tetragonal LaW2SiGeC (P4mm) | DFT-HSE06 | formation energy: -0.40 eV per atom
cubic SbSe2 (Pa-3) | HSE06+D3(BJ) (remark: doubtful: it includes the strain energy of another functional's geometry) | formation energy: 0.04 eV per atom
trigonal NiAgPd2In2 (P3m1) | PET-OMat-S (machine-learned potential) | formation energy: -0.29 eV per atom
KIrAu3C6N6 (P312) | vdW-DF2 | formation energy: 0.03 eV per atom